Calculated properties

## tetragonal LiSc₂Ga₂ [No. 127], (100) slab, film 6.9 angstroms in thickness
rev-vdW-DF2 results
average DOS within approximately ±0.2 eV of the Fermi level: 1.214 states/eV per atom

## kagome FeGe, neutral Ge vacancy (site 2 of 2), 36-atom supercell, Ge-rich conditions
DFT-PBE results
formation enthalpy: 1.72 eV

## LiNbO2 [P63/mmc]
hybrid DFT (HSE06) results
theoretical widest gap in the density of states around EF: 2.460 eV
theoretical energy of the lowest unoccupied state relative to the highest occupied state: 2.460 eV

## rock-salt BaTe [Fm-3m]
PET-OMAD-S+D3(BJ) (machine-learned potential) results
E_f: -1.75 eV/atom
experimental value: formation enthalpy -266 kJ/mol, or -1.38 eV/atom (NaCl type (B1), 298 K)

## orthorhombic Co₃Ni₃Cd₂N₂ [No. 47]
DFT-PBEsol results
average DOS within approximately ±0.4 eV of the Fermi level: 0.849 states/eV per atom
spin polarization around the Fermi energy: -32.61 %
Hill shear modulus: 84.71 GPa
E_VRH: 223.8 GPa
highest spin magnetic moment among all atomic sites: 0.902 μB

## tetragonal Rb₃K₃Au₂O₂ [No. 115]
DFT-PBE results
a: 5.480 Å
unit-cell edge length c: 10.93 Å

## MnSe, slab model of the (001) surface, t ≈ 10 Å, outermost Mn atoms replaced with Zn
DFT (LDA) results
average DOS within approximately ±0.2 eV of the Fermi level: 0.493 states/eV per atom
spin polarization around the Fermi energy: -8.71 %
highest spin magnetic moment among all atomic sites: 3.661 μB

## Te8Se [C2], (100) surface, 14.8 Å film
DFT (r2SCAN) results
ionization potential: 4.82 eV

## chalcopyrite LiGaTe₂, (110) slab, film 4.5 angstroms in thickness
DFT-PBE results
mean distance to the closest neighbouring atom: 2.578 Å
film thickness measured between the outermost atomic centers: 3.252 Å
min. internuclear distance: 2.506 Å

## Ga4AlPAs4 [I-4m2]
MACE-MPA-0 (machine-learned potential) results
lowest zone-center optical phonon frequency (negative if imaginary): 61.36 cm-1

## rhombohedral BaSrTi₂O₆ [No. 160], substitutional N impurity at the O site (5-fold site), N doping level: 16.7%
DFT (r2SCAN) results
net spin magnetic moment per cell: 1 μB
highest spin magnetic moment among all atomic sites: 0.655 μB

## CSi5 [C2/m]
GFN1-xTB (tight binding) results
cell volume per atom: 18.1 Å³/atom

## InGaS2 [P63mc], sheet, 2 layers
r²SCAN+D4 results
cleavage energy: 0.24 J/m^2

## Sr2RuFeO6 [Fm-3m]
DFT-PBE results
remark: not the ground state; doubtful
average DOS within approximately ±0.4 eV of the Fermi level: 0.462 states/eV per atom

## tetragonal YBiO₄ [No. 141], substitutional Ba impurity at the Y site, 1/4 substitution
revTPSS results
remark: doubtful
net spin magnetic moment per cell: 0.333 μB
highest spin magnetic moment among all atomic sites: 0.073 μB

## orthorhombic Cs₂Pd₃Se₄ [No. 69]
DFT-PBE results
D_calc: 5.352 g/cc
mean distance to the closest neighbouring atom: 2.779 Å
a: 6.643 Å
unit cell dimension b: 11.28 Å
unit-cell edge length c: 14.93 Å
average nearest-neighbor distance around Pd (CN = 4): 2.490 Å